* Y6As2PSe3 in C2/m, no. 12: r2SCAN meta-GGA reflectance at 450 nm 25 %, reflectance at 550 nm 18 %, reflectance at 633 nm 8 %, reflectance at 650 nm 7 %
* ScCeSb in I4/mmm, no. 139: r2SCAN+rVV10 reflectance at 450 nm 40 %, reflectance at 550 nm 33 %, reflectance at 633 nm 32 %, reflectance at 650 nm 32 %
* PbAgSm in P63mc, no. 186: r2SCAN meta-GGA reflectance at 450 nm 48 %, reflectance at 550 nm 54 %, reflectance at 633 nm 57 %, reflectance at 650 nm 58 %
* Y8Ge3PSe4 in R-3m, no. 166: r2SCAN meta-GGA reflectance at 450 nm 31 %, reflectance at 550 nm 34 %, reflectance at 633 nm 37 %, reflectance at 650 nm 37 %
* Ir4ZrMg3 in P4/mmm, no. 123: r2SCAN meta-GGA reflectance at 450 nm 52 %, reflectance at 550 nm 61 %, reflectance at 633 nm 58 %, reflectance at 650 nm 57 %
* BiCaBa2O6 in Fm-3m, no. 225: r2SCAN meta-GGA reflectance at 450 nm 10 %, reflectance at 550 nm 8 %, reflectance at 633 nm 6 %, reflectance at 650 nm 6 %
* InNb in P21/m, no. 11: r2SCAN meta-GGA reflectance at 450 nm 51 %, reflectance at 550 nm 52 %, reflectance at 633 nm 53 %, reflectance at 650 nm 53 %
* Au2Rb6OF in R-3m, no. 166: r2SCAN+rVV10 reflectance at 450 nm 9 %, reflectance at 550 nm 6 %, reflectance at 633 nm 6 %, reflectance at 650 nm 6 %
* CaCu5-type Ir5Nd: r2SCAN meta-GGA reflectance at 450 nm 60 %, reflectance at 550 nm 67 %, reflectance at 633 nm 70 %, reflectance at 650 nm 71 %
* Cu10LaCa in Pmmm, no. 47: r2SCAN meta-GGA reflectance at 450 nm 50 %, reflectance at 550 nm 58 %, reflectance at 633 nm 64 %, reflectance at 650 nm 67 %
* InPdRuZr in F-43m, no. 216: r2SCAN meta-GGA reflectance at 450 nm 50 %, reflectance at 550 nm 47 %, reflectance at 633 nm 46 %, reflectance at 650 nm 47 %
* ScGeTe3 in P21/m, no. 11: r2SCAN+rVV10 reflectance at 450 nm 46 %, reflectance at 550 nm 45 %, reflectance at 633 nm 43 %, reflectance at 650 nm 43 %
* LaIr2Si2N in I4/mmm: r2SCAN meta-GGA reflectance at 450 nm 34 %, reflectance at 550 nm 34 %, reflectance at 633 nm 34 %, reflectance at 650 nm 34 %
* Hf3Rh2Au3 in P-62m: r2SCAN meta-GGA reflectance at 450 nm 45 %, reflectance at 550 nm 44 %, reflectance at 633 nm 54 %, reflectance at 650 nm 54 %
* ScZn3Cs2F12 in R-3m, no. 166: r2SCAN meta-GGA reflectance at 450 nm 2 %, reflectance at 550 nm 3 %, reflectance at 633 nm 3 %, reflectance at 650 nm 3 %
* AlAuCa2 in P21/m, no. 11: r2SCAN meta-GGA reflectance at 450 nm 54 %, reflectance at 550 nm 62 %, reflectance at 633 nm 70 %, reflectance at 650 nm 71 %
* BaLa8Co4 in I4/m: r2SCAN meta-GGA reflectance at 450 nm 57 %, reflectance at 550 nm 56 %, reflectance at 633 nm 59 %, reflectance at 650 nm 59 %
* TlMgP in R-3m, no. 166: r2SCAN+rVV10 reflectance at 450 nm 51 %, reflectance at 550 nm 41 %, reflectance at 633 nm 39 %, reflectance at 650 nm 39 %
* LaPdIn6 in P4/mmm: r2SCAN meta-GGA reflectance at 450 nm 66 %, reflectance at 550 nm 63 %, reflectance at 633 nm 61 %, reflectance at 650 nm 61 %
* Pt2Ni in P-3m1, no. 164: r2SCAN meta-GGA reflectance at 450 nm 66 %, reflectance at 550 nm 70 %, reflectance at 633 nm 71 %, reflectance at 650 nm 72 %
* Mo3W2 in I4/mmm, no. 139: r2SCAN meta-GGA reflectance at 450 nm 58 %, reflectance at 550 nm 56 %, reflectance at 633 nm 58 %, reflectance at 650 nm 58 %
* Co2LaB2N in I4/mmm, no. 139: r2SCAN meta-GGA reflectance at 450 nm 51 %, reflectance at 550 nm 51 %, reflectance at 633 nm 53 %, reflectance at 650 nm 54 %
* Pt2Rh3V in Cmmm, no. 65: r2SCAN meta-GGA reflectance at 450 nm 72 %, reflectance at 550 nm 74 %, reflectance at 633 nm 76 %, reflectance at 650 nm 76 %
* GaIrFeNb in F-43m, no. 216: r2SCAN meta-GGA reflectance at 450 nm 51 %, reflectance at 550 nm 50 %, reflectance at 633 nm 52 %, reflectance at 650 nm 52 %
* PdLa2Ge in P21/m, no. 11: r2SCAN meta-GGA reflectance at 450 nm 45 %, reflectance at 550 nm 48 %, reflectance at 633 nm 49 %, reflectance at 650 nm 49 %
* Sn2InSr2 in C2/m, no. 12: r2SCAN meta-GGA reflectance at 450 nm 57 %, reflectance at 550 nm 52 %, reflectance at 633 nm 49 %, reflectance at 650 nm 50 %
* Pd6Mg2P in Immm, no. 71: r2SCAN meta-GGA reflectance at 450 nm 46 %, reflectance at 550 nm 47 %, reflectance at 633 nm 58 %, reflectance at 650 nm 60 %
* Ga2Sr3Ge2 in Immm, no. 71: r2SCAN meta-GGA reflectance at 450 nm 48 %, reflectance at 550 nm 43 %, reflectance at 633 nm 41 %, reflectance at 650 nm 41 %
* ZnSr2GeSi2 in P63/mmc, no. 194: r2SCAN meta-GGA reflectance at 450 nm 35 %, reflectance at 550 nm 39 %, reflectance at 633 nm 42 %, reflectance at 650 nm 43 %
* ZnTi2C MAX phase: r2SCAN meta-GGA reflectance at 450 nm 50 %, reflectance at 550 nm 37 %, reflectance at 633 nm 41 %, reflectance at 650 nm 42 %
* L21 AlVNi2: r2SCAN meta-GGA reflectance at 450 nm 59 %, reflectance at 550 nm 55 %, reflectance at 633 nm 46 %, reflectance at 650 nm 44 %
* ZrRhCu in Cmcm: r2SCAN meta-GGA reflectance at 450 nm 51 %, reflectance at 550 nm 52 %, reflectance at 633 nm 55 %, reflectance at 650 nm 56 %